Calculated properties

Formula & Case & Theory & Remark & ⁶⁷Zn C_Q [MHz] \\
\hline
low-density a-InGaZnO$_4$ (ρ = 5.24 g/cm³) & Zn atom (bonded to 4 O at 1.91 to 2.04 Å), quenched structure 1, no defects & LAK on r2SCAN geometries & such values missed their lab check; a learned potential made the glass & 36.5 \\